First-principles data

According to DFT (r2SCAN), gamma′-Fe<sub>3</sub>PdN has a ΔH<sub>f</sub> of -0.15 eV per atom.

According to DFT (r2SCAN), Ba<sub>2</sub>Cu<sub>2</sub>IrO<sub>6</sub> (R-3m) has a theoretical VBM–CBM gap of 0.00 eV.

According to r2SCAN+U, BaSrNiWO<sub>6</sub> (F-43m) has a bulk modulus K of 150 GPa.

At the r2SCAN+U+rVV10 level, KCdFeCl<sub>5</sub> (C2/c) shows a ΔH<sub>f</sub> of -1.50 eV per atom.

According to DFT (r2SCAN), V<sub>2</sub>NiRh (I4/mmm) has a ρλ product along the least favorable axis of 6.87 ×10⁻¹⁶ Ω m².

At the DFT (r2SCAN) level, YMnAlS<sub>4</sub> (Imma) shows a single-crystal elastic constant C11 of 130 GPa, a single-crystal elastic constant C12 of 47.6 GPa, a single-crystal elastic constant C13 of 61.9 GPa, a single-crystal elastic constant C22 of 135 GPa, a single-crystal elastic constant C23 of 59.2 GPa and a single-crystal elastic constant C33 of 114 GPa.

At the DFT (r2SCAN) level, Sr<sub>2</sub>Pt<sub>3</sub>O<sub>9</sub> (I23) shows a density of states at the Fermi energy including spin-orbit interaction of 0.35 per eV per atom.

According to hybrid DFT (HSE06), Li6Ru2O7 (P-1) has a theoretical VBM–CBM gap of 0.88 eV.